At the RPBE on r²SCAN geometries level, dissolved Ir in RuSi in Pm-3m (rich limits set by the pure elements or spontaneous vacancies, ignoring other compounds) (remark: not checked against measurements) shows a Q_int (equilibrium, Ru-rich, from the most stable site) of 7.72 eV and a Q_int (equilibrium, Si-rich, from the most stable site) of 8.19 eV.
At the r2SCAN level, dissolved Au in Ta2C in P-3m1 (rich limits set by the pure elements or spontaneous vacancies, ignoring other compounds) (remark: not checked against measurements) shows a Q_int (equilibrium, Ta-rich, from the most stable site) of 7.18 eV and a Q_int (equilibrium, C-rich, from the most stable site) of 8.28 eV.
According to optB86b-vdW on r²SCAN geometries, dissolved Si in Mo2C in Pbcn (rich limits set by the pure elements or spontaneous vacancies, ignoring other compounds) (remark: not checked against measurements) has a Q_int (equilibrium, Mo-rich, from the most stable site) of 3.08 eV and a Q_int (equilibrium, C-rich, from the most stable site) of 3.36 eV.
At the r2SCAN level, Au in solid solution in vanadium(III) nitride in P-6m2 (element-rich limits at μ_i = μ_i(pure element) or where a vacancy formation energy reaches zero, other compounds neglected) (remark: not checked against measurements) shows a Q_int (equilibrium, V-rich, from the most stable site) of 9.26 eV and a Q_int (equilibrium, N-rich, from the most stable site) of 11.97 eV.
According to optB86b-vdW on r²SCAN geometries, Ta in solid solution in hafnium(IV) carbide in Fm-3m (element-rich limits at μ_i = μ_i(pure element) or where a vacancy formation energy reaches zero, other compounds neglected) (remark: not checked against measurements) has a Q_int (equilibrium, Hf-rich, from the most stable site) of 11.75 eV and a Q_int (equilibrium, C-rich, from the most stable site) of 13.16 eV.
At the optB86b-vdW on r²SCAN geometries level, Mo in solid solution in dipalladium silicide in P-62m (element-rich limits at μ_i = μ_i(pure element) or where a vacancy formation energy reaches zero, other compounds neglected) (remark: not checked against measurements; a lower, disordered structure isn't counted; this route is in doubt) shows a Q_int (equilibrium, Pd-rich, from the most stable site) of 2.81 eV and a Q_int (equilibrium, Si-rich, from the most stable site) of 3.46 eV.
According to r2SCAN, Pd in solid solution in tantalum(III) nitride in P-62m (element-rich limits at μ_i = μ_i(pure element) or where a vacancy formation energy reaches zero, other compounds neglected) (remark: not checked against measurements; may not be converged with the cell's size; this route is in doubt) has a Q_int (equilibrium, Ta-rich, from the most stable site) of 7.14 eV and a Q_int (equilibrium, N-rich, from the most stable site) of 9.84 eV.
According to PBEsol on r²SCAN geometries, Cd in solid solution in iridium monosilicide in Pnma (element-rich limits at μ_i = μ_i(pure element) or where a vacancy formation energy reaches zero, other compounds neglected) (remark: not checked against measurements) has a Q_int (equilibrium, Ir-rich, from the most stable site) of 3.74 eV and a Q_int (equilibrium, Si-rich, from the most stable site) of 4.78 eV.
According to PBEsol on r²SCAN geometries, Be in solid solution in zirconium(III) nitride in Fm-3m (element-rich limits at μ_i = μ_i(pure element) or where a vacancy formation energy reaches zero, other compounds neglected) (remark: not checked against measurements) has a Q_int (equilibrium, Zr-rich, from the most stable site) of 4.14 eV and a Q_int (equilibrium, N-rich, from the most stable site) of 5.98 eV.
According to r2SCAN, Cr in solid solution in columbium in Im-3m (remark: this method missed its lab check) has an equilibrium interstitial diffusion activation energy Q, measured from its lowest-energy site of 2.80 eV.
At the r2SCAN level, dissolved Be in TiC in Fm-3m (rich limits set by the pure elements or spontaneous vacancies, ignoring other compounds) (remark: not checked against measurements) shows a Q_int (equilibrium, Ti-rich, from the most stable site) of 2.17 eV and a Q_int (equilibrium, C-rich, from the most stable site) of 2.07 eV.
At the PBEsol on r²SCAN geometries level, Sn in solid solution in zirconium(IV) carbide in Fm-3m (element-rich limits at μ_i = μ_i(pure element) or where a vacancy formation energy reaches zero, other compounds neglected) (remark: not checked against measurements) shows a Q_int (equilibrium, Zr-rich, from the most stable site) of 7.69 eV and a Q_int (equilibrium, C-rich, from the most stable site) of 8.25 eV.
At the RPBE on r²SCAN geometries level, In in solid solution in hafnium(III) nitride in Fm-3m (element-rich limits at μ_i = μ_i(pure element) or where a vacancy formation energy reaches zero, other compounds neglected) (remark: not checked against measurements) shows a Q_int (equilibrium, Hf-rich, from the most stable site) of 10.86 eV and a Q_int (equilibrium, N-rich, from the most stable site) of 11.62 eV.
According to r2SCAN, Ge in solid solution in niobium disilicide in P6222 (element-rich limits at μ_i = μ_i(pure element) or where a vacancy formation energy reaches zero, other compounds neglected) (remark: not checked against measurements) has a Q_int (equilibrium, Nb-rich, from the most stable site) of 4.93 eV and a Q_int (equilibrium, Si-rich, from the most stable site) of 4.13 eV.
According to RPBE on r²SCAN geometries, Ti in solid solution in trinickel silicide in Pm-3m (element-rich limits at μ_i = μ_i(pure element) or where a vacancy formation energy reaches zero, other compounds neglected) (remark: not checked against measurements) has a Q_int (equilibrium, Ni-rich, from the most stable site) of 5.59 eV and a Q_int (equilibrium, Si-rich, from the most stable site) of 4.67 eV.
According to r2SCAN, Re in solid solution in titanium disilicide in Fddd (element-rich limits at μ_i = μ_i(pure element) or where a vacancy formation energy reaches zero, other compounds neglected) (remark: not checked against measurements) has a Q_int (equilibrium, Ti-rich, from the most stable site) of 3.33 eV and a Q_int (equilibrium, Si-rich, from the most stable site) of 4.91 eV.
At the optB86b-vdW on r²SCAN geometries level, Cr in solid solution in zirconium in P63/mmc (remark: the same calculation in r2SCAN missed its lab check) shows an equilibrium interstitial diffusion activation energy Q, measured from its lowest-energy site of 0.92 eV.
At the optB86b-vdW on r²SCAN geometries level, dissolved In in TaC in Fm-3m (rich limits set by the pure elements or spontaneous vacancies, ignoring other compounds) (remark: not checked against measurements) shows a Q_int (equilibrium, Ta-rich, from the most stable site) of 11.60 eV and a Q_int (equilibrium, C-rich, from the most stable site) of 12.19 eV.
According to PBEsol on r²SCAN geometries, Mg in solid solution in pentatitanium trisilicide in P63/mcm (element-rich limits at μ_i = μ_i(pure element) or where a vacancy formation energy reaches zero, other compounds neglected) (remark: not checked against measurements) has a Q_int (equilibrium, Ti-rich, from the most stable site) of 2.23 eV and a Q_int (equilibrium, Si-rich, from the most stable site) of 3.57 eV.
At the PBEsol on r²SCAN geometries level, Li in solid solution in molybdenum mononitride in Pnma (element-rich limits at μ_i = μ_i(pure element) or where a vacancy formation energy reaches zero, other compounds neglected) (remark: not checked against measurements; the perfect host can distort, which makes this less sure; this route is in doubt) shows a Q_int (equilibrium, Mo-rich, from the most stable site) of 6.38 eV and a Q_int (equilibrium, N-rich, from the most stable site) of 7.45 eV.
At the optB86b-vdW on r²SCAN geometries level, Be in solid solution in moly disilicide in I4/mmm (element-rich limits at μ_i = μ_i(pure element) or where a vacancy formation energy reaches zero, other compounds neglected) (remark: not checked against measurements; may not be converged with the cell's size; this route is in doubt) shows a Q_int (equilibrium, Mo-rich, from the most stable site) of 4.99 eV and a Q_int (equilibrium, Si-rich, from the most stable site) of 4.30 eV.
At the optB86b-vdW on r²SCAN geometries level, Pd in solid solution in rhodium monosilicide in Pnma (element-rich limits at μ_i = μ_i(pure element) or where a vacancy formation energy reaches zero, other compounds neglected) (remark: not checked against measurements) shows a Q_int (equilibrium, Rh-rich, from the most stable site) of 2.91 eV and a Q_int (equilibrium, Si-rich, from the most stable site) of 4.47 eV.
At the optB86b-vdW on r²SCAN geometries level, Cu in solid solution in nickel disilicide in Fm-3m (element-rich limits at μ_i = μ_i(pure element) or where a vacancy formation energy reaches zero, other compounds neglected) (remark: not checked against measurements) shows a Q_int (equilibrium, Ni-rich, from the most stable site) of 4.19 eV and a Q_int (equilibrium, Si-rich, from the most stable site) of 3.70 eV.
At the optB86b-vdW on r²SCAN geometries level, dissolved Rh in HfB2 in P6/mmm (rich limits set by the pure elements or spontaneous vacancies, ignoring other compounds) (remark: not checked against measurements; may not be converged with the cell's size; this route is in doubt) shows a Q_int (equilibrium, Hf-rich, from the most stable site) of 8.16 eV and a Q_int (equilibrium, B-rich, from the most stable site) of 9.43 eV.